Calculated properties

- monoclinic ordered In₀.₆₂₅Al₀.₃₇₅Sb (Cm), point defect Sbᵢ⁰, 48-atom cell: DFT-LDA calculated gap between filled and empty levels 0.000 eV
- monoclinic Hf1 S6 Se2 Sn3 (Pm), point defect V(Se)⁰ (site 2 of 2), 24-atom cell: HISS calculated gap between filled and empty levels 0.000 eV, net spin moment of the cell 0.000 μB, largest spin moment on one atom 0.036 μB
- Ga1 N1, point defect Cl(N), 25% Cl: LAK calculated gap between filled and empty levels 0.000 eV
- triclinic ordered InAs₀.₅Sb₀.₅ (P1), point defect Ge(Sb) (site 1 of 2), 1 in 8: HSE06 hybrid DFT calculated gap between filled and empty levels 0.000 eV
- hexagonal La₂O₃, point defect Si(O) (6-fold site), 1 in 18: DD-RSH-CAM (remark: doubtful: the k-mesh, or the interpolation on it, may be too coarse) calculated gap between filled and empty levels 1.221 eV
- monoclinic Ba1 O8 V3 (P2₁/m), point defect La(Ba), 1 in 4: PBE0 calculated gap between filled and empty levels 1.215 eV, net spin moment of the cell 5 μB, largest spin moment on one atom 0.820 μB
- rhombohedral Ga1 In6 N7 (R-3), point defect Hg(In), 1 in 12: r2SCAN+SOC calculated gap between filled and empty levels 0.000 eV
- Mg4Zn11FeSe8Te8 (P3m1): HSE12 calculated gap between filled and empty levels 1.906 eV, largest spin moment on one atom 3.570 μB
- orthorhombic Pt3 Rb2 S4 (Fmmm), point defect Hᵢ⁰, 36-atom cell: RS-DDH calculated gap between filled and empty levels 1.388 eV, net spin moment of the cell 1 μB, largest spin moment on one atom 0.412 μB
- trigonal Al1 As1 Ga5 N5 (P3m1), point defect V(Ga)⁰ (site 2 of 5), 48-atom cell: DFT-LDA calculated gap between filled and empty levels 0.000 eV
- orthorhombic Ag1 Na2 P1 (Cmcm), point defect Hg(Na), 1 in 16: SOGGA calculated gap between filled and empty levels 0.000 eV
- monoclinic O6 Ta2 V1 (C2/m), point defect F(O) (next to 1 Ta), 1 in 24: DFT-LDA calculated gap between filled and empty levels 0.000 eV
- cubic Cl6 Rb2 Se1 (Fm-3m), point defect Rbᵢ⁰, 36-atom cell: HSE06 hybrid DFT calculated gap between filled and empty levels 1.393 eV, net spin moment of the cell 1 μB, largest spin moment on one atom 0.439 μB
- orthorhombic As2 Ga3 In3 Sb4 (Pmm2), point defect Zn(Ga) (site 1 of 3), 1 in 6: HSE06 hybrid DFT calculated gap between filled and empty levels 0.000 eV
- monoclinic Ca1 Se4 Y2 (P2/m), point defect Bi(Se) (4-fold site), 1 in 16: DFT (PBEsol) calculated gap between filled and empty levels 0.000 eV
- triclinic Cs2 H1 Sb1 Sn1 (P-1), point defect Ti(Sb), 1 in 6: DFT (PBEsol) calculated gap between filled and empty levels 0.081 eV
- trigonal ordered Ge₂.₅Si₂.₅C (P3m1), point defect V(Si)⁰ (next to 3 C and 1 Ge), 36-atom cell: DFT (PBEsol) (remark: doubtful: the moment doesn't fit the electron count, so bands are partly filled on this k-mesh) calculated gap between filled and empty levels 0.000 eV
- wolframite-type NiMoO4 (P2/c), Au substituting for Mo, 1 in 4: HISS (remark: not the ground state) calculated gap between filled and empty levels 1.827 eV, net spin moment of the cell 7 μB, largest spin moment on one atom 1.758 μB
- rhombohedral As2 Be1 K4 (R-3m), point defect Be(As)⁰, 49-atom cell: DFT (PBEsol) calculated gap between filled and empty levels 0.347 eV
- stannite Cu₂CdSnS₄ (I-42m), point defect Ca(Cu), 1 in 8: HSE06 hybrid DFT calculated gap between filled and empty levels 0.000 eV
- CuMoO4 (Cmcm), neutral O interstitial, 36-atom cell: HSE06 hybrid DFT calculated gap between filled and empty levels 3.370 eV, net spin moment of the cell 6 μB, largest spin moment on one atom 0.790 μB
- tetragonal As1 In7 Sb6 (I-4m2): optB86b-vdW calculated gap between filled and empty levels 0.000 eV
- monoclinic Hf1 Se3 Te1 Zr1 (C2/m), point defect Zr(Hf)⁰, 36-atom cell: rMS-RPBEl calculated gap between filled and empty levels 0.044 eV
- In4NP3 (Amm2), Si substituting for In (next to 4 P), 1 in 16: HSE06 hybrid DFT calculated gap between filled and empty levels 0.000 eV